DFT results

beta-Cu3V2O8; r2SCAN shifted to the HSE06 gap; direct absorption onset at α = 1 μm⁻¹ 3.27 eV; calculated absorption onset energy minus bandgap 0.01 eV; direct absorption onset at α = 10 μm⁻¹ 3.57 eV; linear absorption coefficient (direct transitions, 589 nm) 0.00 per μm; limiting efficiency of a 0.5-micrometre-thick solar cell based on the direct absorption spectrum 2.4 %